Task: estimate the ωB97X-D3(BJ) result for the gas-phase oxidative addition Cu(acac) + H2 → CuH2(acac) (acac: acetylacetonate) (remark: a species has a lower, rearranged form; a species is a high-lying triplet, not what would really form).
Answer: net atomic charge of Cu in the product from Hirshfeld population analysis 0.53 e